First-principles data

Formula  System  Functional  Remark  Result
Al2O3  O migration by the vacancy mechanism, corundum, charge +2  RPA+ on HSE06's orbitals  not checked against measurements  single-hop diffusion barrier at the shortest hop distance of 2.53 Å 1.04 eV
SiC  diffusion of carbon-site nitrogen via carbon vacancies, 4H, q=-1  RPA+ on HSE06's orbitals  this method missed its lab check  diffusion barrier in the (0 0 1) plane 3.86 eV
HfO2  migration of the calcium interstitial, polar orthorhombic, q=+2  hybrid DFT (HSE06)  r2SCAN's barrier changed by +0.47 eV from the smaller supercell to the larger, so it may not be converged in the cell's size; r2SCAN's value in the smaller cell, where this and the later corrections are taken, differs from the larger cell's by 0.48 eV; this method missed its lab check  diffusion barrier along [0 0 1] 2.18 eV